CaScPd<sub>2</sub> (P4/mmm), (110)-oriented surface by r2SCAN → specific surface energy 1.0 J/m²
Er7Ni2Te2 (Imm2), (011) surface, no spin by r2SCAN+rVV10 → specific surface energy 1.0 J/m²
AgIn<sub>5</sub>O<sub>8</sub> (F-43m), (100)-oriented surface by r2SCAN+rVV10 → specific surface energy 0.9 J/m²
Pb<sub>7</sub>ZrSn<sub>8</sub>Te<sub>16</sub> (C2/m), (100)-oriented surface by r2SCAN+rVV10 → specific surface energy 0.4 J/m²
clinopyroxene SrCoGe<sub>2</sub>O<sub>6</sub>, (111)-oriented surface by r2SCAN → specific surface energy 0.9 J/m²
gadolinium orthoferrite perovskite, (001)-oriented surface by r2SCAN → specific surface energy 1.4 J/m²
Ca7MnV8O16 (C2), (13-1) surface by r2SCAN (remark: may be polar) → specific surface energy 1.2 J/m²
keatite (silicon dioxide) (P4<sub>3</sub>2<sub>1</sub>2), (211)-oriented surface by r2SCAN (remark: may be polar) → specific surface energy 2.0 J/m² [lab value: SiO2 (amorphous): mean surface energy = 0.27 J/m² (surface enthalpy)]